Y2Fe17C3 (space group R-3m), neutral Y vacancy, Y-rich; r²SCAN; unrelaxed defect formation energy 5.41 eV; change in total magnetic moment -1 μB
wolframite-type WZnO4, nitrogen-on-oxygen substitution, site 4g at 0.24 0.12 0.6; HSE (remark: further charges may be stable); trap level E_t − E_v (2+/3+) 1.08 eV; trap depth E_c − E_t (2+/3+) 3.30 eV; trap level E_t − E_v (−/2+) 1.74 eV; trap depth E_c − E_t (−/2+) 2.65 eV